According to RPBE, B at the Σ7 (321)[-111] symmetric tilt grain boundary in fcc Ir (1.21 solute atoms per nm²) (remark: the same calculation in r2SCAN missed its lab check) has an impurity segregation energy at its preferred segregation site, relative to its preferred site in bulk iridium (negative if bound) of -1.49 eV.
At the harmonic transition-state theory on optB88-vdW//rev-vdW-DF2 level, the reaction NH3* → NH2* + H* on Al/Ir-terminated IrAl(110) (remark: the same calculation in rev-vdW-DF2 missed its lab check on barriers) shows a log₁₀ of the forward rate constant kf (s⁻¹) at 200 °C of 4.1, a log₁₀ of the forward rate constant kf (s⁻¹) at 300 °C of 5.6, a log₁₀ of the forward rate constant kf (s⁻¹) at 400 °C of 6.6, a log10(k_rev/s⁻¹) at 300 °C, per site at unit coverages of 2.9 and a log10 γ at 300 °C, γ = reaction probability per gas-surface collision of -2.9.
According to ωB97M-V/SMD//B3LYP-D4 with 12 explicit outer waters plus a DLPNO-CCSD(T) correction found without them, the aqueous equilibrium [NbO(O2)2(H2O)2]⁻ + H2O2 ⇌ [Nb(O2)3(H2O)]⁻ + 2 H2O (ligand, in any protonation state: peroxide) (remark: not checked against measurements, and ωB97M-V/SMD's mean absolute error on binding constants is 1.8 log units) has a base-10 logarithm of the equilibrium constant at 25 °C of 2.6.
According to harmonic transition-state theory on optB88-vdW//rev-vdW-DF2, the elementary step CH3C(C)CH* + * → CH3CC* + CH* on Al-terminated Al3Ti(110) (remark: the same calculation in rev-vdW-DF2 missed its lab check on barriers) has a log₁₀ of the forward rate constant kf (s⁻¹) at 200 °C of -1.4, a log₁₀ of the forward rate constant kf (s⁻¹) at 300 °C of 1.0, a log₁₀ of the forward rate constant kf (s⁻¹) at 400 °C of 2.8 and a log10(k_rev/s⁻¹) at 300 °C, per site at unit coverages of 6.2.
At the r²SCAN with HSE06 band edges level, a Ba_Ga center in gallium arsenide (GaAs) (Δμi = 0 for all elements, relative to the elemental phases) (remark: not converged with the cell's size; not checked against measurements) shows a ΔHf (EF = E_VBM + Eg/2) of 1.65 eV and a thermodynamically stable charge state at EF = E_VBM + Eg/2 of -1 e.
According to r²SCAN+rVV10//rev-vdW-DF2, cyclic C(CH(CH3)2)CH(O)CHC(CH2)CHCH adsorbed on Ru(0001) (remark: the same calculation in rev-vdW-DF2 missed its lab check) has a ΔE_form with CH4, H2O and H2 gases as the energy reference of 7.49 eV.
According to LDA, polar orthorhombic (Pca21) Hf0.25Zr0.75O2 with Ce on 3.12% of the cation sites (stress-free, one quasi-random Zr24Hf7CeO64 cell, single domain, axis 1 the long one and 3 along the polarization as counted from fluorite) (remark: not checked against measurements) has a piezoelectric coefficient e33 of -1.79 C/m2, a piezoelectric coefficient e31 of -1.20 C/m2, a piezoelectric coefficient e32 of -1.65 C/m2, a piezoelectric coefficient e15 of -0.16 C/m2 and a piezoelectric coefficient e24 of 0.76 C/m2.
At the RPBE level, an isolated Mo adatom on Fe(100) shows an adatom–Fe bond length (shortest) at the lowest-barrier diffusion transition state of 2.16 angstrom, a perpendicular height at the transition state for the most favourable hop, referenced to the clean surface's highest atom of 1.04 angstrom, a Bader charge at the saddle point of the lowest-barrier hop of 0.13 e and an adatom local spin magnetic moment, magnitude, by Hirshfeld analysis at the saddle of the minimum-barrier hop of 1.49 μB.
According to r²SCAN+rVV10, the reaction Al(CH3)2* + F* + Al(CH3)3(g) → Al(CH3)3* + AlF(CH3)2(g) at a top Al atom (originally bonded to 5 F) on (11-20) face of alpha-AlF3 (1.39 nm² supercell) (remark: not checked against measurements; a state may be metastable; includes a rearrangement of the surface) has a ligand uptake energy (negative = exothermic) of 0.50 eV.
According to LAK on r²SCAN geometries, an O atom (bonded to 3 In and 1 Ga; 3.85 Å from the defect) at interstitial H (charge -1; as H on metal; nearest metals In at 1.8 Å, In at 2.2 Å, In at 2.5 Å, In at 3.0 Å and In at 3.2 Å) in amorphous In-Ga oxide (In:Ga = 2:1) (remark: such values missed their lab check; a learned potential made the glass; usually not the lowest form at this charge; includes a lasting rearrangement of the glass) has a ¹⁷O NMR quadrupolar coupling parameter C_Q of -1.09 MHz.
According to B3LYP-D4/C-PCM with no outer waters, the [RuF(H2O)5]2+ cation in aqueous media (octahedral coordination, spin doublet) has an oxygen–hydrogen bond length for the most positive hydrogen of 0.974 angstrom, a zero-point energy of 342.5 kJ/mol and a co-ordination number of the ruthenium centre of 6.
At the HSE06 level, a W_Ga center in monoclinic gallium(III) oxide (net charge +2, electron spin 1/2, host Ga site with 6 bonds to O averaging 2.00 Å, symmetry close to Cs) shows a sum of Ga atomic spin populations of 0.05 electrons, a sum of O atomic spin populations of 0.19 electrons and a sum of W atomic spin populations of 0.76 electrons.
According to HSE06 on r²SCAN geometries, an O atom (bonded to 2 In and 1 Ga; 2.60 Å from the defect) at an O vacancy (charge +2; the missing O was bonded to 1 In and 2 Ga; nearest metals Ga at 2.2 Å, In at 2.5 Å, Ga at 2.7 Å, Ga at 3.2 Å and In at 3.7 Å) in amorphous InGaZnO4 (cooled at 3 K/ps) (remark: such values missed their lab check; a learned potential made the glass; includes a lasting rearrangement of the glass) has a ¹⁷O NMR quadrupolar coupling parameter C_Q of 4.48 MHz.
According to rev-vdW-DF2//r²SCAN+rVV10, Mo(CO)6 adsorbed on amorphous SiO2 with 4.1 OH per 100 Å² of surface (surface cell area 1.45 nm²) (remark: not checked against measurements; one patch of a glass that a learned potential made; the slab has a lower form) has an adsorption energy for molecular (undissociated) adsorption, negative if favourable of -0.64 eV.
At the r2SCAN level, Co substituting for Si at the Σ3 (112)[1-10] symmetric tilt boundary in fluorite CoSi2 (most stable site, one antisite atom per 1.04 nm²) shows a nearest-neighbour Co-Si distance of the antisite atom of 2.32 angstrom, a nearest-neighbour Co-Co distance of the antisite atom of 2.39 angstrom, a QTAIM charge of the Co antisite atom of 0.09 e, a m_Co,antisite (Hirshfeld) of 1.51 μB and a Voronoi cell volume of the Co antisite atom of 12.9 Å3.
According to transition-state theory on r²SCAN+rVV10 (no better than guessing on published processes), the initial uptake of MoOCl4 after the inhibitor butanethiol (100 Pa; a layer with a one-molecule gap in each cell wherever it stays) on bare TiN(100) vs. amorphous SiO2 (4.1 OH nm⁻²) (under 10 Pa of precursor) (remark: this method missed its lab check on sticking probabilities; first steps on ideal surfaces, not a film's selectivity; one patch of a glass that a learned potential made; the limits are for a further step that takes 1 s or no time; the slab has a lower form; this approach missed its lab check on selectivity; uptake on TiN(100) is rough) has a lower end of the estimated range of log10 of the TiN(100) versus SiO2 uptake-rate ratio at 400 °C of -1.9, a lower end of the estimated range of log10 of the TiN(100) versus SiO2 uptake-rate ratio at 550 °C of -4.0, an upper limit of lg(R_TiN(100)/R_SiO2) at T = 400 °C of 1.8 and an upper limit of lg(R_TiN(100)/R_SiO2) at T = 550 °C of 2.2.
According to LC-ωPBE-D3(BJ)/SMD//B3LYP-D4, the aqueous cleavage of the Si-O bond of Si(OH)2-O in the ring Si(OH)2O(SiH2O)3 (a cluster model of SiO2) by OH⁻ (3 added explicit waters, c(etchant) = 1 mol/L, along the associative path) (remark: this method missed its lab check; the change with temperature is unreliable) has a lg(k/s⁻¹) per bond from Eyring theory at 80 °C and c(etchant) = 1 mol/L of 2.3.
According to r²SCAN-D4//ωB97X-D3(BJ), the gas-phase dissociative electron attachment e⁻ + AlH(NMe2) → AlH⁻ + NMe2 (remark: not checked against measurements) has a 0 K thermochemical threshold energy of 2.20 eV.
According to r²SCAN+rVV10, one CO molecule in amorphous SiOCN network in which 11% of the atoms are hydrogen (simulation cell Si40O40N18C10H14) (most stable site in a single supercell, center 2.73 Å from the nearest unperturbed host atom, shortest guest–host distance d(O–H) = 2.47 Å) (remark: not checked against measurements; the glass is a bond-switching model; for the intact gas, which may also react with the glass) has a ΔE_sol (free gas → dissolved state, negative if exothermic) of -0.36 eV and a ΔZPE of dissolution of 0.03 eV.
At the r²SCAN+rVV10 level, a free-standing (100) film of 7 cation layers cut from monoclinic (P21/c) Hf0.5Zr0.5O2 (Hf and Zr in alternate planes, bare) (remark: not checked against measurements) shows a mean cation Bader charge QB in cation layer 7 from the higher-vacuum-level side of 2.58 e.
At the scalar-relativistic r²SCAN level, a two-atom system of uncharged Y and Pt in free space (lowest-energy state found, ratio of the interatomic potential to the unscreened nuclear repulsion) (remark: not checked against measurements; lacks spin-orbit coupling, which matters here) shows a screening function at r = 1.1 Å of 0.00365, a screening function at r = 1.2 Å of 0.00244, a screening function at r = 1.3 Å of 0.00160, a screening function at r = 1.4 Å of 0.00102, a screening function at r = 1.5 Å of 0.000602 and a screening function at r = 1.6 Å of 0.000312.
At the optB86b-vdW level, a parallel bilayer of CdI2-type CaCl2 on InSe in AbbA BcA stacking (registry given bottom first, anions in caps, strained to a shared lattice constant a) (remark: not checked against measurements; sensitive to the choice of valence shells) shows a van der Waals gap (distance between facing atomic planes) of 3.071 angstrom.
According to rev-vdW-DF2//r²SCAN+rVV10, WF6 adsorbed on bare Mo(110) surface (surface cell area 1.12 nm²) (remark: this method missed its lab check on desorption; the adsorbed molecule has a nearly broken bond) has an adsorption energy for molecular (undissociated) adsorption, negative if favourable of -2.23 eV.
According to transition-state theory on HSE06-D3(BJ)//r²SCAN+rVV10, the reaction PhSH → SPh* + H* (by S-H scission; PhSH = benzenethiol) on amorphous Al2O3 with 7.2 OH per 100 Å² of surface (10 Pa gas pressure, 1.11 nm² cell) (remark: r2SCAN+rVV10 missed its lab check on sticking probabilities; one patch of a glass that a learned potential made; the slab has a lower form; with estimated vibrations) has a log10 of the forward rate constant from the adsorbed state (s⁻¹) at 250 °C of 4.3.
According to transition-state theory on r²SCAN+rVV10, the reaction O-H* + MoO2Cl2 → O-MoO2Cl* + HCl at a full inhibitor layer of bis(dimethylamino)dimethylsilane (bound by SiMe2(NMe2)2 + 2 H* → SiC4H13N* + C2H7N; 2.0 per nm²), less one molecule per cell, on amorphous WO3 with 4.1 OH per nm² (a model of tungsten's native oxide) (1.46 nm² cell, gas at 10 Pa) (remark: not checked against measurements; from a constrained structure, not a true saddle; one patch of a glass that a learned potential made; with estimated vibrations) has an Arrhenius Ea of the reaction from the adsorbed state at 400 °C of 0.63 eV, a log10 A (s⁻¹), reaction from the adsorbed state, 400 °C of 13.2, a log10 of the forward rate constant from the adsorbed state (s⁻¹) at 400 °C of 8.5, a log10(k_rev/s⁻¹) at 400 °C of 10.5 and a base-10 logarithm of the reactive sticking coefficient, 400 °C of 0.0.
According to HSE06, a vacancy of Sn in rutile SnO2 (P42/mnm) (charge -2, spin 1, about Ci symmetry, nucleus: Sn with 6 O at 1.97 to 2.11 Å, 3.41 Å from the atom with the most spin, mean of 2 alike) (remark: this charge is never the stable one) has a N↑ − N↓ in the atom's Voronoi cell of 0.000 electrons.
At the LDA level, tetragonal (P42/nmc) ZrO2 co-doped with 12.5 at.% Sc and 12.5 at.% Nb (cation basis) (fully relaxed Zr24Sc4Nb4O64 supercell, one special quasi-random structure) (remark: not checked against measurements) shows a smallest pseudocubic lattice constant of 5.009 angstrom, a bpc (apc ≤ bpc ≤ cpc) of 5.026 angstrom and a longest edge of the pseudocubic cell of 5.094 angstrom.
According to LAK on r²SCAN geometries, an O atom (bonded to 3 In; 3.50 Å from the defect) at an O vacancy (charge +2; the missing O was bonded to 4 In; nearest metals In at 2.1 Å, In at 2.4 Å, In at 2.5 Å, In at 2.6 Å and Zn at 3.7 Å) in In-Ga-Zn oxide (amorphous, 5:1:3 metal atomic ratio) (remark: such values missed their lab check; a learned potential made the glass) has a ¹⁷O NMR quadrupolar coupling parameter C_Q of 5.53 MHz.
According to PBEsol, the bcc W(110) / Rh2Si-terminated MnP-type RhSi(101) junction (listed from the bottom up, matched at 11:3 surface cells, strained by up to 2.2%, each crystal's close-packed rows turned from the last one's by 4°) (remark: the same calculation in r2SCAN missed its lab check; an idealized interface) has an adhesion work of RhSi atop W of 4.20 J/m^2.
According to ωB97M-V//ωB97X-D3(BJ), the splitting of a free SnH3F molecule into neutral SnH3 and F fragments (remark: not checked against measurements) has a BDE at 0 K of 5.00 eV.
At the r²SCAN+rVV10 level, polar orthorhombic (Pca21) Hf0.5Zr0.5O2 with Ti on 6.25% of the cation sites ((001) film at +1% biaxial strain, one quasi-random Hf15Zr15Ti2O64 cell, uniform polarization reversal with oxygen crossing the cation planes, through Pbcm) (remark: not checked against measurements) shows a switching barrier Eb of 144.0 meV per formula unit, an energy of the switched state referenced to the as-built state, dopants staying on the same sites of 0.6 meV per formula unit and a Ps = ΔP/2 along the c axis of 71.2 μC/cm2.
According to rev-vdW-DF2 on r²SCAN+rVV10 geometries, the reaction As-As + H2O → As-OH + H-As of one molecule with one As-As bond in amorphous As2Se3 (at one 2.52 Å bond picked for a low transition state, with the attacked As bonded to 2 Se and 1 As, and the leaving As to 2 Se and 1 As at angles of 86° and 96° to the bond) (remark: the same calculation in r2SCAN+rVV10 missed its lab check on reaction energies; a learned potential made the glass; other bonds change too; includes a lasting rearrangement of the glass) has an overall reaction energy from the free gas molecule and guest-free glass to the product (negative if downhill) of 0.50 eV.